Task: estimate the r2SCAN meta-GGA result for YLuO3 in Pnma.
Answer: strong optical absorption onset E<sub>onset</sub> at 10 μm⁻¹ 5.703 eV, R(589 nm) 12.29 %, refractive index at 589 nm 2.080, absorption index k at 589 nm 0.000, refractive index at 193 nm 2.873 and absorption index k at 193 nm 0.821

Q: What does evGW0@r²SCAN give for Sr3TaNbO8 in R3m?
A: The strong optical absorption onset E<sub>onset</sub> at 10 μm⁻¹ is 6.857 eV, the R(589 nm) is 9.233 %, the refractive index at 589 nm is 1.873, the absorption index k at 589 nm is 0.000, the refractive index at 193 nm is 2.404 and the absorption index k at 193 nm is 0.015.